CdMgSSe [Cm, no. 8], (010) surface, 10.4 Å thick layer by hybrid DFT (HSE06) → computed band gap 3.11 eV
AlAu2 [I41/amd, no. 141], (001) surface, 11.4 Å thick layer by DFT (PBEsol) → workfunction 4.70 eV
ordered ZnS0.2Te0.8 [Imm2, no. 44], (100) surface, 6.3 Å thick layer by vdW-DF2 (remark: doubtful: it includes the strain energy of another functional's geometry) → surface energy σ 0.29 J/m²
In2Tl3I5 [C2/m, no. 12] by r2SCAN+SOC (remark: doubtful: it includes the strain energy of another functional's geometry) → formation energy -0.72 eV per atom
ordered Ga0.4Al0.6As [C2, no. 5], neutral missing aluminum atom (site 2 of 2), 40 atoms/cell by DFT (r2SCAN) → total spin magnetic moment of the cell 3 μB, largest on-site spin moment 0.315 μB
Mn2GeI6 [P-31m, no. 162], 2D form, layer number N = 1 by hybrid DFT (HSE06) (remark: not the ground state) → electron affinity χ 2.80 eV
Fe2YbGe2 [I4/mmm, no. 139], (100) surface, 5.8 Å thick layer by DFT (r2SCAN) (remark: 4f moments left out) → net magnetic moment μ 0.80 μB per atom
Co4IrTi [F-43m, no. 216] by revTPSS (remark: doubtful) → net magnetic moment μ 1.04 μB per atom
Ag4Au [I4/m, no. 87], (110) surface, 4.5 Å thick layer by DFT (PBEsol) → workfunction 4.27 eV
In7PAsSb5 [P1] by AM05 → computed ε(lowest unoccupied) − ε(highest occupied) 0.000 eV
ZnMg4STe2Se2 [P1, no. 1] by r2SCAN+rVV10 → formation energy -1.18 eV per atom
Mg7CuO8 [P4/mmm], neutral Mg-on-Cu antisite, 64-atom cell by WC → DOS near EF (about ±0.4 eV) 0.145 states/eV per atom
AuSb2F12 [P-1, no. 2] by DFT-LDA (remark: doubtful: it includes the strain energy of another functional's geometry) → formation energy -1.99 eV per atom
reidite (ZrSiO4), antimony on the silicon site, substituted fraction x = 1/8 by hybrid DFT (HSE06) (remark: doubtful) → largest on-site spin moment 0.186 μB
BiAlPt2ZrHf [I-4, no. 82] by hybrid DFT (HSE06) → computed band gap 1.23 eV
InTe [I4/mcm, no. 140], strontium on the indium site (4-fold site), substituted fraction x = 1/16 by DFT (PBEsol) (remark: doubtful) → ΔE_sub -2.04 eV
ZnHfMg [P4/nmm, no. 129], (100) surface, 9.6 Å thick layer by DFT (r2SCAN) → workfunction 3.53 eV
MoTe2 [P-6m2, no. 187], 2D form, layer number N = 1 by DFT-LDA → E_vac − E_VBM 5.09 eV; vs experimental value: MoTe2 (P63/mmc): ionisation energy = 4.9 eV ((0001) face, photoemission)
Pt2ThB2C [I4/mmm, no. 139], (100) surface, 5.7 Å thick layer by PET-MAD-S 1.6 (machine-learned potential) → surface energy σ 2.08 J/m²
K2MgH4Cr2O10 [P-1, no. 2] by MS-PBEl → computed widest band gap in the vicinity of the Fermi level 3.043 eV, computed ε(lowest unoccupied) − ε(highest occupied) 3.043 eV
Cu4Ni4Pd [I4/mmm, no. 139], (001) surface, 3.5 Å thick layer by hybrid DFT (HSE06) (remark: doubtful: it includes the strain energy of another functional's geometry) → surface energy σ 1.29 J/m²
SrBa2B2O6 [C2/m, no. 12] by WC → average electron effective mass 0.61 mₑ
BaAs2P [C2/m, no. 12], silicon on the phosphorus site, substituted fraction x = 1/8 by hybrid DFT (HSE06) → computed widest band gap in the vicinity of the Fermi level 0.834 eV, computed ε(lowest unoccupied) − ε(highest occupied) 0.000 eV
Cs2Li3GaO4 [Ibam], neutral Ga-on-Li antisite (site 1 of 2), 40-atom cell, from the pure elements by optB88-vdW (remark: doubtful: it includes the strain energy of another functional's geometry) → ΔEf 4.05 eV